willemite-II Si3N4 [I-43d], neutral H interstitial, 28-atom cell, Si-rich; RPBE (remark: doubtful: it includes the strain energy of another functional's geometry); defect formation enthalpy ΔH_f 3.62 eV